Calculated properties

## Sn$_5$SiGe$_6$ (P3m1), $\mathrm{Va_{Sn}}$ (q = 0) defect (site 1 of 5), 36-atom cell
GGA-PBEsol results
mean outward shift of the defect site's first shell of neighbours: -0.580 Å
largest shift of a host atom: 0.597 Å